Pd5Si (Cmcm, orthorhombic) / r2SCAN / plasma frequency 4.29 eV / rms Fermi velocity 4.25 ×10⁵ m/s / resistivity times mean free path 13.1 ×10⁻¹⁶ Ω m² / lowest plasma frequency 4.09 eV / highest plasma frequency 4.44 eV / resistivity times mean free path along best axis 12.1 ×10⁻¹⁶ Ω m²